First-principles data

| compound | system | functional | remark | C_Q(⁷¹Ga) [MHz] | asymmetry parameter η of the electric field gradient tensor |
|---|---|---|---|---|---|
| amorphous InGaZnO4 (cooled at 3 K/ps) | Ga atom (bonded to 4 O; 3.41 Å from the defect) at interstitial H (charge -1; as H on metal; nearest metals Ga at 1.6 Å, Zn at 2.0 Å, Zn at 2.4 Å, Ga at 3.1 Å and Zn at 3.1 Å) | DFT-r2SCAN | such values missed their lab check; a learned potential made the glass; usually not the lowest form at this charge | -14.0 | 0.71 |